r²SCAN gives Sr2Ru2Si2C [C2/m] a real relative permittivity (n² − k²) at 633 nm of 6.1 and an imaginary permittivity ε″ at 633 nm of 14.
r²SCAN gives MgRh2In2 [Imma] a real relative permittivity (n² − k²) at 633 nm of -4.4 and an imaginary permittivity ε″ at 633 nm of 11.
r²SCAN predicts that Ga4RhHf [Cmcm, No. 63] has a real relative permittivity (n² − k²) at 633 nm of 2.8 and an imaginary permittivity ε″ at 633 nm of 29.
r²SCAN gives GaRu5Ti6 [Immm, No. 71] a real relative permittivity (n² − k²) at 633 nm of 15 and an imaginary permittivity ε″ at 633 nm of 29.
r²SCAN predicts that AgCa3O4 [Pm-3m, No. 221] has a real relative permittivity (n² − k²) at 633 nm of 0.15 and an imaginary permittivity ε″ at 633 nm of 0.41.
r2SCAN+rVV10 gives laitakarite (Bi4Se2S) a real relative permittivity (n² − k²) at 633 nm of 15 and an imaginary permittivity ε″ at 633 nm of 16.
r²SCAN gives CuAu2Ge [P4/mmm, No. 123] a real relative permittivity (n² − k²) at 633 nm of -11 and an imaginary permittivity ε″ at 633 nm of 22.
r²SCAN predicts that TaMnCoRu [F-43m] has a real relative permittivity (n² − k²) at 633 nm of 20 and an imaginary permittivity ε″ at 633 nm of 27.
r²SCAN gives Ni2La3Si3 [Cmcm, No. 63] a real relative permittivity (n² − k²) at 633 nm of 5.0 and an imaginary permittivity ε″ at 633 nm of 16.
r²SCAN predicts that LaCuSiN [P4/nmm] has a real relative permittivity (n² − k²) at 633 nm of 4.6 and an imaginary permittivity ε″ at 633 nm of 8.6.
r²SCAN gives Zn3Pd4MgSr2 [P-4m2, No. 115] a real relative permittivity (n² − k²) at 633 nm of -12 and an imaginary permittivity ε″ at 633 nm of 13.
r²SCAN predicts that GaZn2Nb [P4/mmm, No. 123] has a real relative permittivity (n² − k²) at 633 nm of 10 and an imaginary permittivity ε″ at 633 nm of 15.
r²SCAN predicts that Pt5Ba2P [I4mm, No. 107] has a real relative permittivity (n² − k²) at 633 nm of 6.5 and an imaginary permittivity ε″ at 633 nm of 20.
r²SCAN predicts that PtY2Ge2 [P4/mbm, No. 127] has a real relative permittivity (n² − k²) at 633 nm of 8.8 and an imaginary permittivity ε″ at 633 nm of 19.
r²SCAN predicts that Al12IrY4 [Im-3m, No. 229] has a real relative permittivity (n² − k²) at 633 nm of 2.8 and an imaginary permittivity ε″ at 633 nm of 25.
r²SCAN gives LaYSi [P4/nmm] a real relative permittivity (n² − k²) at 633 nm of 11 and an imaginary permittivity ε″ at 633 nm of 20.
r2SCAN+rVV10 gives KHf2Te4 [C2/m] a real relative permittivity (n² − k²) at 633 nm of 2.9 and an imaginary permittivity ε″ at 633 nm of 4.6.
r2SCAN+rVV10 gives AgCa2Sb [Fm-3m, No. 225] a real relative permittivity (n² − k²) at 633 nm of 2.1 and an imaginary permittivity ε″ at 633 nm of 10.
r²SCAN gives TaScN2 [R3m, No. 160] a real relative permittivity (n² − k²) at 633 nm of 31 and an imaginary permittivity ε″ at 633 nm of 22.
r²SCAN gives AgTeSe2 [I4/mmm, No. 139] a real relative permittivity (n² − k²) at 633 nm of -20 and an imaginary permittivity ε″ at 633 nm of 4.6.
r²SCAN gives Sc8Ge3Te4Se [R-3m, No. 166] a real relative permittivity (n² − k²) at 633 nm of 4.9 and an imaginary permittivity ε″ at 633 nm of 14.
r²SCAN gives ThB6 [Pm-3m, No. 221] a real relative permittivity (n² − k²) at 633 nm of -1.2 and an imaginary permittivity ε″ at 633 nm of 5.9.
r²SCAN predicts that Ga5Rh [I4/mcm, No. 140] has a real relative permittivity (n² − k²) at 633 nm of 11 and an imaginary permittivity ε″ at 633 nm of 29.
r²SCAN predicts that Zn2Pt3Mo [P4/mmm, No. 123] has a real relative permittivity (n² − k²) at 633 nm of -2.8 and an imaginary permittivity ε″ at 633 nm of 27.